{"formula": "TaS2(0001) grown on Mg2Ge(111)", "xc": "r2SCAN+rVV10", "shortest film–substrate distance [Å]": 2.45, "interface dipole [eV]": 2.80}
{"formula": "Nb5B6(010) grown on CsBr(110)", "xc": "r2SCAN+rVV10", "shortest film–substrate distance [Å]": 2.86, "interface dipole [eV]": 2.96}
{"formula": "Pnma TiSi(001) on P-4m2 AlInP2(100) [zincblende (110)]", "xc": "r2SCAN+rVV10", "shortest film–substrate distance [Å]": 2.27, "interface dipole [eV]": -0.62}
{"formula": "Fm-3m DyH2(111) on Fm-3m SnF3(111)", "xc": "r2SCAN+rVV10", "shortest film–substrate distance [Å]": 2.09, "interface dipole [eV]": -1.95}
{"formula": "Fm-3m LaBi(100) on Pnma Mg2SiO4(100)", "xc": "r2SCAN+rVV10", "shortest film–substrate distance [Å]": 2.58, "interface dipole [eV]": 1.41}
{"formula": "Ti5Al2C3(0001) grown on Cu2GeSe3(010)", "xc": "r2SCAN+rVV10", "shortest film–substrate distance [Å]": 2.48, "interface dipole [eV]": 0.20}
{"formula": "PtIn2(110) grown on TiO2(110) (P42/mnm)", "xc": "r2SCAN+rVV10", "shortest film–substrate distance [Å]": 2.33, "interface dipole [eV]": -0.67}
{"formula": "cubic La(111) grown on Sc2Si2O7(110)", "xc": "r2SCAN+rVV10", "shortest film–substrate distance [Å]": 2.42, "interface dipole [eV]": 0.06}